Calculated properties

PbSiGe2 (R3m, rhombohedral)
functional: PET-OMat-S (machine-learned potential)
bulk modulus: 46 GPa

rock salt CdTe
functional: PBEsol
bulk modulus: 57 GPa
expt.: bulk modulus = 68.7 GPa (6-coordinate, high-pressure phase)

CrFeHgZn (P4mm, tetragonal)
functional: SevenNet-0 (machine-learned potential)
remark: not the ground state
bulk modulus: 118 GPa

Se (P3121, trigonal)
functional: AM05
bulk modulus: 16 GPa
expt.: bulk modulus = 9.097 GPa

rock salt HfC
functional: AM05
bulk modulus: 255 GPa
expt.: bulk modulus = 241 GPa (298 K)

NaSnP (P63mc, hexagonal)
functional: PET-OMAD-S (machine-learned potential)
bulk modulus: 30 GPa

cubic Na3PSe4
functional: LDA
bulk modulus: 28 GPa

Sn2SiN4 (Fd-3m)
functional: MACE-MPA-0 (machine-learned potential)
bulk modulus: 196 GPa